r2SCAN gives orthorhombic Pmc2₁ MgZnO2 with Ta at 1.3×10²¹ cm⁻³ on 6.25% of Zn sites (chemically ordered alloy, neutral supercell dopants, host r2SCAN lattice constants, m site symmetry, SOC neglected) (remark: not checked against measurements; another form is close in energy, and other methods may prefer it; its carriers are neither clearly free nor bound) a mean energy of the lowest Ta d resonance in the conduction band relative to the VBM of 4.37 eV, a lower edge of the lowest Ta d band in the conduction band relative to the VBM of 4.20 eV, an upper edge of the lowest Ta d-derived band in the conduction band, above the VBM of 4.62 eV, an occupation of the first Ta d level within the conduction band of 0.0 % and a Ta site-projected fraction of the lowest Ta d-like CB state of 66 %.